Computed values

We ran HSE06+D3(BJ) on SnW4S10 (Cm) and found that its calculated energy gap is 0.21 eV.